First-principles data

According to transition-state theory on r2SCAN+rVV10, a single Mo adatom on the Cu(111) surface whose outermost layer is one-quarter Ga (remark: not checked against measurements; the added element's arrangement is assumed; only a scale, as the barrier is under 3 kT) has a surface-diffusion hop rate per path, lowest-barrier direction, 250 °C of 9.1e+10 s⁻¹ and a surface-diffusion hop rate per path, lowest-barrier direction, 400 °C of 1.5e+11 s⁻¹. At the transition-state theory on r2SCAN+rVV10 with PBEsol's prefactor level, a single ruthenium adatom on ruthenium (0001) with bismuth on a quarter of the top-layer lattice sites (remark: not checked against measurements; the program warned about an electronic state; the slab's magnetism may be an artefact; the clean slab's structure differs between functionals; the added element's arrangement is assumed) shows a surface-diffusion hop rate per path, lowest-barrier direction, 25 °C of 0.00043 s⁻¹, a surface-diffusion hop rate per path, lowest-barrier direction, 100 °C of 0.68 s⁻¹, a surface-diffusion hop rate per path, lowest-barrier direction, 250 °C of 3000 s⁻¹ and a surface-diffusion hop rate per path, lowest-barrier direction, 400 °C of 310000 s⁻¹. According to transition-state theory on rev-vdW-DF2 with r2SCAN+rVV10's prefactor, the Cu monomer on monolayer WSe2 (remark: the same calculation in r2SCAN+rVV10 missed its lab check on barriers) has a surface-diffusion hop rate per path, lowest-barrier direction, 25 °C of 2.4e+10 s⁻¹, a surface-diffusion hop rate per path, lowest-barrier direction, 100 °C of 7e+10 s⁻¹ and a surface-diffusion hop rate per path, lowest-barrier direction, 250 °C of 2.4e+11 s⁻¹. According to transition-state theory on RPBE, a Rh self-adatom on Rh(111) in the presence of 0.25 ML Cl (remark: not checked against measurements; a lower route may have been missed; the added element's arrangement is assumed; the prefactor is assumed, and may be tenfold off) has a surface-diffusion hop rate per path, lowest-barrier direction, 25 °C of 43000 s⁻¹, a surface-diffusion hop rate per path, lowest-barrier direction, 100 °C of 2.3e+06 s⁻¹, a surface-diffusion hop rate per path, lowest-barrier direction, 250 °C of 2.4e+08 s⁻¹ and a surface-diffusion hop rate per path, lowest-barrier direction, 400 °C of 3.4e+09 s⁻¹. At the transition-state theory on PBEsol with r2SCAN+rVV10's prefactor level, a single N adatom on Pt(111) (remark: the same calculation in r2SCAN+rVV10 missed its lab check on barriers) shows a surface-diffusion hop rate per path, lowest-barrier direction, 25 °C of 0.039 s⁻¹, a surface-diffusion hop rate per path, lowest-barrier direction, 100 °C of 30 s⁻¹, a surface-diffusion hop rate per path, lowest-barrier direction, 250 °C of 61000 s⁻¹ and a surface-diffusion hop rate per path, lowest-barrier direction, 400 °C of 4.2e+06 s⁻¹. According to transition-state theory on PBEsol with r2SCAN+rVV10's prefactor, a single N adatom on the W(110) surface (remark: the same calculation in r2SCAN+rVV10 missed its lab check on barriers) has a surface-diffusion hop rate per path, lowest-barrier direction, 25 °C of 1.8 s⁻¹, a surface-diffusion hop rate per path, lowest-barrier direction, 100 °C of 490 s⁻¹, a surface-diffusion hop rate per path, lowest-barrier direction, 250 °C of 300000 s⁻¹ and a surface-diffusion hop rate per path, lowest-barrier direction, 400 °C of 1e+07 s⁻¹. According to transition-state theory on RPBE with r2SCAN+rVV10's prefactor, a single Pd adatom on the Mo(110) surface (remark: the same calculation in r2SCAN+rVV10 missed its lab check on barriers) has a surface-diffusion hop rate per path, lowest-barrier direction, 25 °C of 350000 s⁻¹, a surface-diffusion hop rate per path, lowest-barrier direction, 100 °C of 7.5e+06 s⁻¹, a surface-diffusion hop rate per path, lowest-barrier direction, 250 °C of 2.4e+08 s⁻¹ and a surface-diffusion hop rate per path, lowest-barrier direction, 400 °C of 1.7e+09 s⁻¹. At the transition-state theory on RPBE with r2SCAN+rVV10's prefactor level, a single Cu adatom on the Ta(110) surface whose outermost layer is one-quarter Mo (remark: not checked against measurements; the added element's arrangement is assumed) shows a surface-diffusion hop rate per path, lowest-barrier direction, 25 °C of 1.4e+06 s⁻¹, a surface-diffusion hop rate per path, lowest-barrier direction, 100 °C of 2.3e+07 s⁻¹, a surface-diffusion hop rate per path, lowest-barrier direction, 250 °C of 5.6e+08 s⁻¹ and a surface-diffusion hop rate per path, lowest-barrier direction, 400 °C of 3.2e+09 s⁻¹. According to transition-state theory on RPBE with r2SCAN+rVV10's prefactor, Rh_1 on clean NiAl(110) (remark: the same calculation in r2SCAN+rVV10 missed its lab check on barriers) has a surface-diffusion hop rate per path, lowest-barrier direction, 25 °C of 150000 s⁻¹, a surface-diffusion hop rate per path, lowest-barrier direction, 100 °C of 4.3e+06 s⁻¹, a surface-diffusion hop rate per path, lowest-barrier direction, 250 °C of 2e+08 s⁻¹ and a surface-diffusion hop rate per path, lowest-barrier direction, 400 °C of 1.7e+09 s⁻¹. At the transition-state theory on RPBE level, a single Sn adatom on Co(0001) (remark: the same calculation in r2SCAN+rVV10 missed its lab check on barriers; only a scale, as the barrier is under 3 kT) shows a surface-diffusion hop rate per path, lowest-barrier direction, 25 °C of 3.1e+11 s⁻¹, a surface-diffusion hop rate per path, lowest-barrier direction, 100 °C of 3.8e+11 s⁻¹, a surface-diffusion hop rate per path, lowest-barrier direction, 250 °C of 4.6e+11 s⁻¹ and a surface-diffusion hop rate per path, lowest-barrier direction, 400 °C of 5.2e+11 s⁻¹. At the transition-state theory on rev-vdW-DF2 level, F/TiN(111) (Ti-terminated, clean), single adatom (remark: the same calculation in r2SCAN+rVV10 missed its lab check on barriers; the program warned about an electronic state) shows a surface-diffusion hop rate per path, lowest-barrier direction, 25 °C of 5.5e+07 s⁻¹, a surface-diffusion hop rate per path, lowest-barrier direction, 100 °C of 5.4e+08 s⁻¹, a surface-diffusion hop rate per path, lowest-barrier direction, 250 °C of 7.3e+09 s⁻¹ and a surface-diffusion hop rate per path, lowest-barrier direction, 400 °C of 3.1e+10 s⁻¹. According to transition-state theory on rev-vdW-DF2 with r2SCAN+rVV10's prefactor, a single Mo adatom on Si(111), with one Cl on each top Si atom (remark: the same calculation in r2SCAN+rVV10 missed its lab check on barriers; it has partly or wholly broken a bond of the surface; assumes that the spin changes freely along the path) has a surface-diffusion hop rate per path, lowest-barrier direction, 25 °C of 6.6e-06 s⁻¹, a surface-diffusion hop rate per path, lowest-barrier direction, 100 °C of 0.029 s⁻¹, a surface-diffusion hop rate per path, lowest-barrier direction, 250 °C of 410 s⁻¹ and a surface-diffusion hop rate per path, lowest-barrier direction, 400 °C of 82000 s⁻¹.